Computed values

tetragonal cupric selenide in P4/nmm, #129 by PBE → electronic DOS in a window of about ±0.2 eV centered on the Fermi energy 0.684 states/eV per atom, Fermi velocity averaged over the Fermi surface 4.665 10⁵ m/s
monoclinic YLa3O6 in Pm, #6, -1.5% biaxial strain in the (001) plane, other dimensions held by PBEsol (remark: doubtful) → harmonic average of the effective mass of holes over crystal directions 1.510 m_0
rhombohedral ScIn3O6 in R3, #146 by optB86b-vdW → calculated direct gap E_g,dir 2.141 eV
orthorhombic Zn4Mg3O7 in Imm2, #44 by PBEsol → longest Mg bond length in the first coordination shell 1.975 angstrom